First-principles data

monoclinic RuFeS4 (space group No. 10)
functional: MACE-MPA-0 (machine-learned potential)
formation energy: -0.44 eV per atom

monoclinic LaBi3O8 (space group No. 8)
functional: MACE-MPA-0 (machine-learned potential)
formation energy: -1.62 eV per atom

hexagonal AlSn2N (space group No. 194)
functional: WC
formation energy: 0.25 eV per atom

Ge2ScSbTe5 (space group R3m)
functional: rev-vdW-DF2
formation energy: -0.40 eV per atom

rhombohedral TiHf3C3N (space group No. 160)
functional: SevenNet-0 (machine-learned potential)
formation energy: -1.19 eV per atom

monoclinic BiSbS3 (space group No. 5)
functional: PET-OMAD-S (machine-learned potential)
remark: doubtful: it relaxed to a cell whose proportions differ from the given one's by over 8%
formation energy: -0.26 eV per atom

rhombohedral InPbSe (space group No. 166)
functional: LDA
remark: doubtful: it relaxed to a cell whose proportions differ from the given one's by over 8%
formation energy: -0.17 eV per atom

monoclinic HfMoO4 (space group No. 7)
functional: GGA-PBEsol
formation energy: -2.70 eV per atom

monoclinic BaScGa8 (space group No. 12)
functional: optB86b-vdW
remark: doubtful: it includes the strain energy of another functional's geometry
formation energy: -0.35 eV per atom

hexagonal Cu6CSe (space group No. 187)
functional: PET-MAD-S 1.6 (machine-learned potential)
formation energy: 0.54 eV per atom

hexagonal RuGe (space group No. 194), starting from the wurtzite structure
functional: GGA-PBEsol
formation energy: 0.29 eV per atom

orthorhombic Fe7Pt8Pd (space group No. 65)
functional: GGA-PBE
remark: doubtful: it includes the strain energy of another functional's geometry
formation energy: -0.21 eV per atom

rhombohedral ScBi2TiO6 (space group No. 146)
functional: GGA-PBEsol
formation energy: -2.29 eV per atom

hexagonal Sc2InGaSe6 (space group No. 187)
functional: MACE-MPA-0+D3(BJ) (machine-learned potential)
formation energy: -0.96 eV per atom

orthorhombic YAlO3 (yttrium orthoaluminate) (space group No. 74)
functional: SevenNet-0+D3(BJ) (machine-learned potential)
formation energy: -3.44 eV per atom
experiment: YAlO3 (perovskite, Pnma): formation enthalpy = -1813.4 kJ/mol (298 K)

triclinic GaSiGe2 (space group No. 1), P1 ordering, 50% unlike pairs
functional: PBE+D3(BJ)
remark: doubtful: it includes the strain energy of another functional's geometry
formation energy: 0.16 eV per atom

orthorhombic ZnHgSeTe (space group No. 25)
functional: GGA-PBEsol
remark: doubtful: it includes the strain energy of another functional's geometry
formation energy: -0.30 eV per atom

orthorhombic WMo3Ru12 (space group No. 25)
functional: PET-OMat-S (machine-learned potential)
formation energy: -0.06 eV per atom

Ti2PtCu (space group P4mm)
functional: MACE-MPA-0 (machine-learned potential)
formation energy: -0.50 eV per atom

SrLa2SnO6 (space group R32)
functional: LAK
remark: doubtful: it includes the strain energy of another functional's geometry
formation energy: -2.85 eV per atom

WTaS4, free-standing 2D crystal
functional: GGA-PBE
formation energy: -0.92 eV per atom

cubic Zr3TiO8 (space group No. 215)
functional: GGA-PBEsol
formation energy: -3.45 eV per atom

tetragonal PbGeTi2O6 (space group No. 107)
functional: MACE-MPA-0 (machine-learned potential)
formation energy: -2.43 eV per atom

MnCu7Sb4 (space group Amm2)
functional: PET-OMat-S (machine-learned potential)
formation energy: 0.01 eV per atom

SnSiC2 (space group P3m1)
functional: LDA
formation energy: 0.45 eV per atom

rhombohedral ZrCr4N5 (space group No. 166)
functional: MACE-MPA-0 (machine-learned potential)
formation energy: -0.64 eV per atom

monoclinic Al6PAs5 (space group No. 8)
functional: r²SCAN+D3(BJ)
remark: doubtful: it includes the strain energy of another functional's geometry
formation energy: -0.62 eV per atom

cubic Cu3GaN (space group No. 221)
functional: PET-OMAD-S (machine-learned potential)
formation energy: 0.24 eV per atom

tetragonal BiLiOS (space group No. 129)
functional: r²SCAN
remark: doubtful: it includes the strain energy of another functional's geometry
formation energy: -1.23 eV per atom

In4GaP3Sb2 (space group R3m)
functional: GGA-PBE
remark: doubtful: it includes the strain energy of another functional's geometry
formation energy: -0.12 eV per atom

tetragonal CrMoO6 (space group No. 123)
functional: GGA-PBE
formation energy: -1.51 eV per atom

colquiriite-type LiCaGaF6
functional: r²SCAN
remark: doubtful: it includes the strain energy of another functional's geometry
formation energy: -3.42 eV per atom